DFT results

Ca2Co2NiGe5 [Ibam] by r2SCAN → energy of formation -0.4 eV/atom
Cs₂HgZnF₆ [No. 166] by r²SCAN+rVV10 → energy of formation -2.5 eV/atom
LiMoF₄ [No. 2] by r2SCAN → energy of formation -2.8 eV/atom
Sr₆Y₂Al₄O₁₅ [No. 5] by r2SCAN → energy of formation -3.3 eV/atom
Y₇ScO₁₂ [No. 148] by r2SCAN → energy of formation -3.9 eV/atom
BaCrO₂ [No. 63] by r²SCAN+U+rVV10 → energy of formation -2.4 eV/atom
LiAlH₄ [No. 14] by r2SCAN → energy of formation -0.2 eV/atom; vs observed: LiAlH4 (monoclinic, P21/c): formation enthalpy -117 kJ/mol (298.15 K)
Li₅Co₃Mn₂O₁₀ [No. 5] by r2SCAN → energy of formation -1.9 eV/atom
Mn₃N₂ [No. 167] by r2SCAN → energy of formation -0.5 eV/atom; vs observed: Mn3N2 (tetragonal, I4/mmm): formation enthalpy -204.2 kJ/mol
YSb₂O₄Cl [No. 123] by r2SCAN → energy of formation -2.2 eV/atom
Sr2CuO2Cl2 [I4/mmm] by r2SCAN → energy of formation -2.4 eV/atom
K₂RhO₃ [No. 63] by r2SCAN → energy of formation -1.2 eV/atom
PbBeF₄ [No. 164] by HSE06+D3 → energy of formation -2.8 eV/atom
CsAg₃S₂ [No. 166] by r2SCAN → energy of formation -0.4 eV/atom
LiBH₄ [No. 62] by r2SCAN → energy of formation -0.4 eV/atom; vs observed: formation enthalpy -190.8 kJ/mol (298 K)
KTl₂VO₄ [No. 11] by r²SCAN+rVV10 → energy of formation -1.9 eV/atom
Sb2Po3 [R-3m] by r²SCAN+D4 → energy of formation 0.0 eV/atom
KCu4S4 [Cmmm] by r²SCAN+rVV10 → energy of formation -0.4 eV/atom
Ir₃Pt₂B₃ [No. 160] by LDA → energy of formation -0.2 eV/atom
Li₄Pb [No. 166] by r2SCAN → energy of formation -0.3 eV/atom; vs observed: Li4Pb (γ): formation enthalpy -176 kJ/mol
PbF2 [I4/mmm] by r²SCANh → energy of formation -2.3 eV/atom; vs observed: PbF2 (orthorhombic, Pnma): formation enthalpy -664 kJ/mol, or -2.294 eV/atom
NbMn2Sb3 [P63/mcm] by r2SCAN → energy of formation -0.2 eV/atom
MnPdCuIn [No. 216] by r2SCAN → energy of formation -0.3 eV/atom
RbKIF2 [I4/mmm] by r2SCAN → energy of formation -2.3 eV/atom
LaYO₃ [No. 156] by HSE06 → energy of formation -3.5 eV/atom
Hf₇Zr₂Se [No. 187] by r2SCAN → energy of formation -0.3 eV/atom
Co3Fe6Ga3O16 [R3m] by r²SCAN+U → energy of formation -1.7 eV/atom
CaF₂ [No. 136] by r2SCAN → energy of formation -4.2 eV/atom; vs observed: CaF2 (fluorite, Fm-3m): formation enthalpy -1219.6 kJ/mol (298.15 K)
TiMnCo2Sb2 [P-4m2] by PBE → energy of formation -0.3 eV/atom
AgFe₃CrSe₅ [No. 8] by r2SCAN → energy of formation -0.4 eV/atom
CsAg₂VS₄ [No. 121] by PBE → energy of formation -0.6 eV/atom
Li₃Zn₂OsO₆ [No. 12] by r2SCAN → energy of formation -1.7 eV/atom